DFT results

cubic Cu (copper) in Fm-3m, uniaxial tension along [100] superimposed on a constant hydrostatic pressure of 8 GPa, other stress components relaxed, stress and strain relative to the hydrostatic state | r2SCAN meta-GGA | volumetric strain at a tensile strain of 1% 0.2 % | volumetric strain at a tensile strain of 2.5% 0.5 % | volumetric strain at a tensile strain of 5% 1.1 % | volumetric strain at a tensile strain of 7.5% 1.9 %
tetragonal MoSi2 (molybdenum disilicide) in I4/mmm, C11b structure, uniaxial tension along [111], all other stress components relaxed | r2SCAN meta-GGA (remark: past the first instability in r2SCAN) | volumetric strain at a tensile strain of 18.8% 13.6 % | volumetric strain at a tensile strain of 20% 14.5 %